DFT results

## Si(001)(2×1)-Cl, band of the symmetric Si-Cl stretch of Cl bonded to Si (mixed with the Ge-Si stretch of Si bonded to three Cl and Ge; skeletal bend at Si bonded to three Cl and Ge; one mode per cell) at the reacting site after the step SiCl2(g) + Cl* → SiCl3* (at a surface Ge atom next to Si), supercell cross-section 2.4 nm²
r2SCAN+rVV10 results
remark: the product may have lower forms
band position (harmonic approximation): 509 1/cm

## (101)-oriented alpha-cristobalite SiO2 with 4.9 Q3 Si-OH surface sites per nm², band of the symmetric N-C stretch of CH3 bonded to N (mixed with the rock of CH3 bonded to N; one mode per cell) at the reacting site after the step O-Hf(C5H5)(NMe2)2* → O-HfH(C5H5)(NMe2)* + MeN=CH2 (earlier: HfCp(NMe2)3 binds at O-H and loses NMe2 as HNMe2), supercell cross-section 1.6 nm²
r2SCAN+rVV10 results
remark: such values missed their lab check in r2SCAN+rVV10; the product may have lower forms
band position (harmonic approximation): 958 1/cm
ν̃_harm with H replaced by ²H: 842 1/cm

## (0001) surface of β-Si3N4 bearing 6.0 NH2 and 6.0 NH per square nanometer, band of the antisymmetric N-C stretch of CH3 bonded to N (mixed with the rock of CH3 bonded to N; one mode per cell) at the reacting site after the step N-H* + HfCp(NMe2)3 → N-Hf(C5H5)(NMe2)2* + HNMe2, supercell cross-section 1.5 nm²
rev-vdW-DF2 results
remark: such values missed their lab check in r2SCAN+rVV10; the product may have lower forms
band position (harmonic approximation): 1137 1/cm

## monoclinic HfO2 (P21/c), interstitial O next to interstitial O, charge +1, at a 3-fold site of O, C1 symmetry, local vibrational mode: the 2nd highest of 2
r2SCAN results
remark: its lab check passed, but had no case like this
harmonic wavenumber ν̃: 923 1/cm
harmonic vibrational wavenumber after ¹⁶O → ¹⁸O substitution of both defect O atoms: 899 1/cm

## bare AlN(10-10), band of the rock of CH3 bonded to Si (mixed with the rock of CH3 bonded to Al and Si; the 2nd highest in wavenumber of 3 such; 2 modes per cell) at the reacting site after the step SiMe3(NMe2) → SiMe3* + NMe2*, supercell cross-section 0.9 nm²
rev-vdW-DF2 results
remark: the product may have lower forms
ω_harm (intensity-weighted mean): 809 1/cm

## 4H-silicon carbide, pair made of Sc replacing Si and a C interstitial, 4H polytype, charge -1, Cs symmetry, local vibrational mode: the 3rd highest of 3, mostly of atoms other than the defect's C, in a phonon gap
r2SCAN results
remark: its lab check passed, but had no case like this
harmonic wavenumber ν̃: 669 1/cm
harmonic vibrational wavenumber after ¹²C → ¹³C isotopic substitution of the defect's C: 668 1/cm

## hydroxylated α-Al2O3(0001) surface with 15.3 bridging OH groups per nm², band of the bend of CH bonded to two C and Hf (the 8th highest in wavenumber of 8 such; one mode per cell) at the reacting site after the step O-H* + Hf(MeCp)2Me(OMe) → O-Hf(MeCp)2(OMe)* + CH4, supercell cross-section 1.4 nm²
r2SCAN+rVV10 results
remark: such values missed their lab check in r2SCAN+rVV10; the product may have lower forms
band position (harmonic approximation): 784 1/cm
ν̃_harm with H replaced by ²H: 618 1/cm

## hydroxylated β-Ga2O3(010) surface with 5.8 terminal and 5.8 bridging OH groups per nm², band of the bend of OH bonded to two Ga (the 2nd highest in wavenumber of 6 such; 4 modes per cell), supercell cross-section 1.4 nm²
rev-vdW-DF2 results
remark: such values missed their lab check in r2SCAN+rVV10
ω_harm (intensity-weighted mean): 1175 1/cm

## gaseous TiCl(OH)⁻, doublet, anion of: chloro(hydroxo)titanium
ωB97X-D3(BJ) results
harmonic vibrational frequency of mode 1 of 6 (ascending order): 48 1/cm
harmonic vibrational frequency of mode 2 of 6 (ascending order): 260 1/cm
harmonic vibrational frequency of mode 3 of 6 (ascending order): 287 1/cm
harmonic vibrational frequency of mode 4 of 6 (ascending order): 330 1/cm
harmonic vibrational frequency of mode 5 of 6 (ascending order): 657 1/cm
harmonic vibrational frequency of mode 6 of 6 (ascending order): 4042 1/cm

## H-covered Ge(001)-2×1, with its top layer of Si, band of the bend of SiH bonded to two Ge (mixed with the bend of H bonded to two Si; the lower in wavenumber of 2 such; one mode per cell) at the reacting site after the step H* + H* → H2(g) (with both atoms from the first of two neighbouring top atoms that aren't dimerised (SiH-H and SiH-H); each site atom also has an outer H), supercell cross-section 2.6 nm²
rev-vdW-DF2 results
remark: the product may have lower forms
band position (harmonic approximation): 361 1/cm

## hafnon (hafnium silicate), pair made of a vacant Hf site and H at an interstitial site, charge -3, C1 symmetry, local vibrational mode: the only one, mainly a stretch of O-H
RPBE at r2SCAN's lattice results
harmonic wavenumber ν̃: 3464 1/cm